## individual tungsten atom on otherwise adsorbate-free NiSi(010) (Pnma indexing, smallest lattice constant b)
r2SCAN+rVV10 results
remark: the thin slab distorts; the surface is metastable, as it has a lower form
minimum adatom–Si distance at the TS of the lowest-barrier hop: 2.35 Å
Δz from the clean surface's topmost atom, at the saddle point of the hop with the lowest activation energy: 1.47 Å
q_Bader(TS), lowest-barrier hop: 0.05 e
abs(ms) of the adatom from Hirshfeld partitioning, saddle point of the lowest-barrier hop: 2.81 Bohr magnetons

## single Ru adatom on Cu(111) with Si in a quarter of its top layer
r2SCAN+rVV10 results
remark: functionals disagree on its spin; the added element's arrangement is assumed
nearest-neighbour distance to Si at the preferred adsorption site: 2.19 Å
adatom z coordinate at its ground-state site, with the clean surface's topmost atom at z = 0: 1.63 Å
Bader charge in the ground-state adsorption site: -0.54 e
absolute value of the Hirshfeld-projected spin moment on the adatom, most stable site: 1.64 Bohr magnetons

## a single Rh adatom on Rh(111) with Si in a quarter of its top layer
GGA-PBEsol results
remark: the added element's arrangement is assumed
nearest-neighbour distance to Si at the preferred adsorption site: 2.19 Å
adatom z coordinate at its ground-state site, with the clean surface's topmost atom at z = 0: 1.49 Å
Bader charge in the ground-state adsorption site: -0.47 e
absolute value of the Hirshfeld-projected spin moment on the adatom, most stable site: 0.00 Bohr magnetons

## single Ir adatom at an A-type step on Ir(111) with Si in every other edge site
r2SCAN+rVV10 results
remark: the added element's arrangement is assumed
minimum Si distance at the step's foot: 2.35 Å
AIM atomic charge at the step's foot: -0.48 e
absolute Hirshfeld spin magnetic moment at the base of the step: 0.00 Bohr magnetons

## single Cu adatom on W(110) with Si in a quarter of its top layer
r2SCAN+rVV10 results
remark: the added element's arrangement is assumed
minimum adatom–Si distance at the TS of the lowest-barrier hop: 2.24 Å
Δz from the clean surface's topmost atom, at the saddle point of the hop with the lowest activation energy: 1.71 Å
q_Bader(TS), lowest-barrier hop: -0.24 e
abs(ms) of the adatom from Hirshfeld partitioning, saddle point of the lowest-barrier hop: 0.00 Bohr magnetons

## a single H adatom on bare Si(100), with buckled dimers (p(2×2))
r2SCAN+rVV10 results
nearest-neighbour distance to Si at the preferred adsorption site: 1.49 Å
adatom z coordinate at its ground-state site, with the clean surface's topmost atom at z = 0: 1.13 Å
Bader charge in the ground-state adsorption site: -0.66 e
absolute value of the Hirshfeld-projected spin moment on the adatom, most stable site: 0.00 Bohr magnetons

## single Mo adatom on bare CoSi2(111), ending in a Si-Co-Si trilayer
r2SCAN+rVV10 results
nearest-neighbour distance to Si at the preferred adsorption site: 2.39 Å
adatom z coordinate at its ground-state site, with the clean surface's topmost atom at z = 0: 0.79 Å
Bader charge in the ground-state adsorption site: 0.37 e
absolute value of the Hirshfeld-projected spin moment on the adatom, most stable site: 0.00 Bohr magnetons

## a single Ru adatom on Mo(110) with Si in a quarter of its top layer
r2SCAN+rVV10 results
remark: the added element's arrangement is assumed
nearest-neighbour distance to Si at the preferred adsorption site: 2.28 Å
adatom z coordinate at its ground-state site, with the clean surface's topmost atom at z = 0: 1.40 Å
Bader charge in the ground-state adsorption site: -0.92 e
absolute value of the Hirshfeld-projected spin moment on the adatom, most stable site: 0.28 Bohr magnetons